Simulation summary

compound & space group & case & functional & remark & result \\
\hline
LaLuO8Ta2 & P2 & in the unit cell of YLuTa2O8 & r²SCAN & doubtful & hole mass (harmonic mean over directions) 2.067 m_e \\
ordered W0.25Mo0.75S1.25Se0.75 & Cm & - & PBE+D3(BJ) & - & hole mass (harmonic mean over directions) 0.775 m_e \\
CdMgO3Zn & P21 & biaxially strained by -1.5% in the (001) plane & GGA-PBEsol & doubtful: it relaxed to a cell whose proportions differ from the given one's by over 8% & hole mass (harmonic mean over directions) 0.679 m_e; energy relative to the unstrained cell 2.635 meV/atom; mean in-plane stress, positive in tension -2.213 GPa \\
monoclinic Cl6K2Sn & - & - & r²SCAN & doubtful & hole mass (harmonic mean over directions) 3.301 m_e \\
GeO4Zr & P-4m2 & - & GGA-PBE & doubtful & hole mass (harmonic mean over directions) 1.605 m_e \\
O2Si & Cmcm & biaxially strained by +1% in the (100) plane & r²SCAN & doubtful & hole mass (harmonic mean over directions) 1.814 m_e \\
NaCl-type INa & - & - & RPBE & - & hole mass (harmonic mean over directions) 0.946 m_e \\
ordered CsPbCl1.5I0.5Br & Pmm2 & biaxially strained by -1% in the (001) plane & GGA-PBE & - & hole mass (harmonic mean over directions) 0.193 m_e \\